Simulation summary

crystal; space group; case; method; remark; result
Si0.5Ge0.5(100), with OH on each dimer's Si and H on its Ge, on alternate sides of the row; -; "band of the rock of CH3 bonded to Si (the highest in wavenumber of 3 such; 3 modes per cell) at the reacting site after the step O-H* + SiMe3(NMe2) → O-SiMe3* + HNMe2, 1.2 nm² cell"; GGA-PBEsol; "one random arrangement of the alloy; the product may have lower forms"; harmonic wavenumber (intensity-weighted mean) 837 cm-1
MgO; Fm3̄m; pair made of a N dopant on an O site and a Ti dopant on a Mg site (NO–TiMg), charge +2, spin 1/2, about C2v symmetry, nucleus: O with 1 Ti at 2.01 Å and 5 Mg at 2.14 to 2.23 Å, 4.01 Å from the atom with the most spin; r²SCAN on HSE06 geometries; -; "quadrupole coupling eQVzz/h of ¹⁷O -0.40 MHz; net spin on the atom (in its Voronoi cell) -0.002 electrons"
Ta2N; P-3m1; free-standing 1.87 nm thick (01-11) film, 24 atomic layers, both faces Ta-terminated and cut 0.18 Å above the next N layer, 300 K, current along [2-1-10]; PBEsol + non-self-consistent spin-orbit coupling on rescaled r²SCAN geometries; not checked against measurements; "ballistic conductance per width (Fermi level shifted by -0.2 eV) 10.6 G₀/nm; ballistic conductance per width (Fermi level shifted by -0.1 eV) 12.2 G₀/nm; ballistic conductance per width (Fermi level shifted by +0.1 eV) 13.9 G₀/nm; ballistic conductance per width (Fermi level shifted by +0.2 eV) 14.6 G₀/nm"
Al(CH₃)₂Cl* scission to Al(CH₃)₂* + Cl* on Al-terminated RuAl (100) precovered by 5.6 Cl nm⁻²; -; periodic surface cell of 1.07 square nanometres; r²SCAN+rVV10//rev-vdW-DF2; "the same calculation in rev-vdW-DF2 missed its lab check on clean surfaces' barriers; the search may have missed a lower arrangement of the layer; any barrier to entering the layer is left out; only an estimate, as no saddle converged"; energy of the transition state relative to the gas-phase reactant -0.82 eV